DFT results

| formula | space group | case | lab value | theory | ΔEf [eV atom⁻¹] |
|---|---|---|---|---|---|
| EuPdGaSn | Cmc21 | - | - | r²SCAN | -0.73 |
| Li₂NdPt₃In₃ | Amm2 | - | - | r²SCAN | -0.72 |
| BaP₃ | C2/m | - | - | r²SCAN | -0.80 |
| Cs₂TlSbCl₆ | Fm-3m | - | - | r²SCAN | -1.60 |
| K₂SnBi₂ | Ibam | - | - | r2SCAN+rVV10 | -0.36 |
| magnesium tungstate | Cmcm | - | MgWO4 (P2/c): formation enthalpy -345.2 kcal/mol (298 K) | r²SCAN | -2.60 |
| AgGa2Cl8 | C2/m | - | - | r2SCAN+rVV10 | -1.16 |
| NaSn₂IrS₆ | C2/m | - | - | GGA-PBE | -0.62 |
| SrCa₂TeO₆ | P2₁/c | without spin polarization | - | r²SCAN | -2.56 |
| Lu₄O₄TeSe | P2/m | - | - | rev-vdW-DF2 | -3.02 |
| cubic SrRhO₃ | - | - | - | r²SCAN | -1.76 |
| CsPdF6 | R-3 | - | - | r2SCAN+rVV10 | -1.83 |
| LuAgSe₂ | R-3m | - | - | r2SCAN+rVV10 | -1.33 |
| ScCrHfO₅ | Cc | - | - | GGA-PBE | -2.95 |
| NaLa₂RhO₆ | P2₁/c | - | - | r²SCAN | -2.46 |
| TiMn₃Co₄ | Im-3m | - | - | r²SCAN | -0.28 |
| TiSnSb | Fddd | - | - | r²SCAN | -0.29 |
| Ta5Co3B | P63/mcm | - | - | GGA-PBE | -0.28 |
| KCo₂O₃ | Cc | - | - | r2SCAN+U | -1.35 |
| BiBeCl₅ | P2₁/c | - | - | r2SCAN+rVV10 | -1.39 |
| Ba₃Al₂O₅Cl₂ | I4/mmm | - | - | r²SCAN | -3.04 |
| La₂GaGe₂ | Cmcm | - | - | DFT-LDA | -0.80 |
| LiOH·H₂O | P1 | - | LiOH(H2O) (C2/m): formation enthalpy -188.77 kcal/mol (single crystal, 298 K) | r2SCAN+rVV10 | -1.34 |
| RbMnFeF₆ | P4/nmm | - | - | r2SCAN+U | -2.87 |
| LiLa3SiS7 | P63 | - | - | HSE | -1.97 |
| CaMnVTe₃ | P-6m2 | - | - | r2SCAN+rVV10 | -1.00 |
| W₂CoB | Cmcm | - | - | r²SCAN | 0.05 |
| Ta₂Mo₃B₄ | Immm | - | - | GGA-PBE | -0.58 |
| CsPbO(CO₃) | Pm | - | - | r²SCAN | -1.49 |
| LiBaCa₉Al | I-4m2 | - | - | r²SCAN | -0.02 |
| Na2Ag2Sn | Fdd2 | - | - | r²SCAN | -0.14 |
| Cs₂Ag₂F₉ | I4/m | - | - | r²SCAN | -1.73 |